When the lithium neptunium bromide LiNpBr₅ [C2/c] is calculated with r2SCAN+rVV10, the electron band mass is 18.00 m_0. We ran r2SCAN+rVV10 on the lithium gallium protactinium bromide LiGaPaBr₆ [P3̄1c] and found that its on-site magnetic moment m_Pa is 0.97 μ_B. When C₁₂H₉AgN₄O₃ [P1̄] is calculated with r2SCAN+rVV10, the E(VB) − E(VB−1) is 0.20 eV. We ran r2SCAN+rVV10 on the gadolinium thulium silver telluride GdTmAg₂Te₄ [Cmm2] and found that its electron band mass is 0.69 m_0. We ran DFT-r2SCAN on the palladium bismuth antimonide Pd₈Bi₂Sb [Immm] and found that its avg. Bader charge (Pd) is -0.22 e, its avg. Bader charge (Bi) is 0.58 e and its avg. Bader charge (Sb) is 0.60 e. When C4H8BNaO4 [C2/c] is calculated with r2SCAN+rVV10, the ⟨V_Bader⟩(Na) is 8.8 Å3, the ⟨V_Bader⟩(H) is 6.8 Å3, the ⟨V_Bader⟩(B) is 1.2 Å3, the ⟨V_Bader⟩(C) is 7.5 Å3 and the ⟨V_Bader⟩(O) is 14.3 Å3. When the actinium mercury oxide Ac₂Hg₃O₆ [C2/m] is calculated with DFT-HSE06, the calculated VBM–CBM gap is 3.77 eV. When SrCuGa2 [Cmcm] is calculated with DFT-r2SCAN, the elastic stiffness C11 is 122 GPa, the elastic stiffness C12 is 29.1 GPa, the elastic stiffness C13 is 47.9 GPa, the elastic stiffness C22 is 85.2 GPa, the elastic stiffness C23 is 25.2 GPa and the elastic stiffness C33 is 109 GPa.